Computed values

formula & system & method & remark & binding energy E$_{b}$ of the tungsten 4f7/2 level with respect to the Fermi energy after calibration to one experimental line [eV] & W 4f7/2 BE shift from the substrate signal [eV] & W 4f7/2 initial-state shift vs. the substrate line [eV] & W 4f7/2 final-state shift vs. the substrate line [eV] \\
\hline
bare W(110) surface & surface W atom (bonded to H and 10 W, and to C of the adsorbate; level with the adsorbate-free surface's top heavy atom; one of 3 alike) beside intact adsorbed Ru(EtCp)2, adsorbate coverage of 0.88 per nm² & r²SCAN ΔSCF on r²SCAN+rVV10 geometries & its lab check passed, but had no case like this; partly dissociated, with a bond stretched by over 18% & 31.28 & -0.12 & -0.01 & -0.11 \\